Simulation summary

KInP2S7 (space group C2) by r²SCAN → calculated widest gap near the Fermi level 2.391 eV, calculated gap between filled and empty levels 2.391 eV
ordered Si₀.₇₅Ge₀.₂₅O₂ (space group C2) by MACE-MPA-0 (machine-learned potential) → volume 15.7 Å³/atom
ordered K₂LiAs₀.₅P₀.₅ (space group Amm2), neutral missing Li atom, -3% biaxial epitaxial strain on (001) (ordered-phase indexing), 32-atom simulation cell, elemental phases as reference by PBE → formation energy 1.59 eV
ordered HgSe₀.₅Te₀.₅ (space group P3m1), (112̄0) facet, slab thickness = 4.6 Å by HSE06 → electron affinity 3.69 eV
ordered NiZnSb₀.₅As₀.₅ (space group P4mm), neutral missing Sb atom, supercell size: 24 atoms by r²SCAN → density of states within about 0.4 eV of the Fermi level 0.445 states/eV per atom
FeNbSe4 (space group Cm), sheet, 5 layers by PBE+D3(BJ) (remark: doubtful) → cleavage energy 0.54 J/m2
Al₅CoMoTi (space group P4/mmm) by PBEsol → density of states within about 0.4 eV of the Fermi level 0.745 states/eV per atom
ordered Ge₀.₅Si₀.₅O₂ (space group P4̄2₁m), (100) facet, slab thickness = 4.4 Å by PBEsol → ionization potential 7.87 eV
Sc₂LuN₃ (space group P3̄m1) by PBEsol → lattice constant a 3.219 Å, lattice constant c 7.878 Å, density 7.210 g/cm³, mean distance to the nearest neighbour 2.267 Å, shortest distance between two atoms 2.256 Å
platinum diselenide (PtSe₂), substitutional In impurity at the Pt site in a sheet, In doping level: 8.33% by PBEsol → calculated widest gap near the Fermi level 1.241 eV, calculated gap between filled and empty levels 0.000 eV
CoIrGe₂ (space group P2₁) by PET-OMat-S (machine-learned potential) → volume 14.2 Å³/atom
ZnSe2O5 (space group Pbcn), N substituting for O (site 1 of 3), 1 in 20 by revPBE+D3(BJ) (remark: doubtful: it includes the strain energy of another functional's geometry) → substitution energy 3.56 eV
ordered Mg₀.₁₂₅Cd₀.₈₇₅S₀.₅Te₀.₂₅Se₀.₂₅ (space group Pm) by PET-MAD-S 1.6+D3(BJ) (machine-learned potential) → volume 27.7 Å³/atom
ordered BiSbS₀.₅Te₀.₅Se₂ (space group Pm), 2D slab, layer count 2 by PBE+D3(BJ) (remark: doubtful) → electron affinity 5.31 eV
CuInSSe (space group Cc) by PET-OMat-S (machine-learned potential) → volume 23.5 Å³/atom
ordered GeS₀.₅Te₀.₅ (space group Cm), (010) facet, slab thickness = 4.0 Å by HSE03 → ionization potential 5.32 eV